Simulation summary

| formula | space group | system | functional | remark | log10 of the solubility in H atoms per host atom (100 °C) | log10 of the solubility in H atoms per host atom (400 °C) | log10 of the solubility in H atoms per host atom (800 °C) |
|---|---|---|---|---|---|---|---|
| IrSi | Pnma | H_i, under 1 bar of H2, if no compound forms | PBEsol on rescaled r2SCAN geometries | not checked against measurements | -8.7 | -6.2 | -5.0 |